Simulation summary

We ran DFT-r2SCAN on NiRh₂Ir intermetallic [I4/mmm, no. 139] and found that its states at Fermi level with spin-orbit coupling is 1.10 per eV per atom and its cohesive energy with spin-orbit coupling is 5.38 eV/atom. When Pt6InAs [P4/mmm] is calculated with DFT-r2SCAN, the states at Fermi level with spin-orbit coupling is 0.69 per eV per atom. We ran DFT-r2SCAN on YIr₂P₂ (yttrium iridium phosphide) [P4/nmm, no. 129] and found that its states at Fermi level with spin-orbit coupling is 0.34 per eV per atom and its cohesive energy with spin-orbit coupling is 5.81 eV/atom. We ran r2SCAN+rVV10 on LaBiSb₂ (lanthanum bismuth antimonide) [P4/mmm, no. 123] and found that its states at Fermi level with spin-orbit coupling is 0.64 per eV per atom. We ran DFT-r2SCAN on NiCu₁₂Au₃ intermetallic [P4/mmm, no. 123] and found that its states at Fermi level with spin-orbit coupling is 0.24 per eV per atom. We ran DFT-r2SCAN on HfZrSi (hafnium zirconium silicide) [Ima2, no. 46] and found that its states at Fermi level with spin-orbit coupling is 0.42 per eV per atom and its cohesive energy with spin-orbit coupling is 6.22 eV/atom. We ran DFT-r2SCAN on ZnTiLa₂Sb₂O₂ [P4̄m2, no. 115] and found that its states at Fermi level with spin-orbit coupling is 0.42 per eV per atom. We ran DFT-r2SCAN on Y₃Pt₃Zn intermetallic [Cmcm, no. 63] and found that its states at Fermi level with spin-orbit coupling is 0.58 per eV per atom and its cohesive energy with spin-orbit coupling is 5.31 eV/atom. When ZrHfCTe [P6̄m2, no. 187] is calculated with DFT-r2SCAN, the states at Fermi level with spin-orbit coupling is 0.20 per eV per atom. When Ta₁₂Sn₃As (tantalum tin arsenide) [Pmmm, no. 47] is calculated with DFT-r2SCAN, the states at Fermi level with spin-orbit coupling is 1.02 per eV per atom. We ran DFT-r2SCAN on Ta₂NiSi (tantalum nickel silicide) [Amm2, no. 38] and found that its states at Fermi level with spin-orbit coupling is 0.69 per eV per atom and its cohesive energy with spin-orbit coupling is 6.58 eV/atom. When Eu₂BiFeO₇ (europium bismuth iron oxide) [Imma, no. 74] is calculated with r2SCAN+U, the states at Fermi level with spin-orbit coupling is 0.35 per eV per atom. We ran DFT-r2SCAN on Ti₁₂GaSn₃ intermetallic [Pmmm, no. 47] and found that its states at Fermi level with spin-orbit coupling is 0.82 per eV per atom. When Zr2AuGa3 [Fmmm] is calculated with DFT-r2SCAN, the states at Fermi level with spin-orbit coupling is 0.35 per eV per atom. We ran DFT-r2SCAN on Y₂HfN₃ (yttrium hafnium nitride) [Immm, no. 71] and found that its states at Fermi level with spin-orbit coupling is 0.18 per eV per atom and its cohesive energy with spin-orbit coupling is 6.71 eV/atom. When Mn₃PtTe₈ (manganese platinum telluride) [R3̄m, no. 166] is calculated with r2SCAN+rVV10, the states at Fermi level with spin-orbit coupling is 0.37 per eV per atom.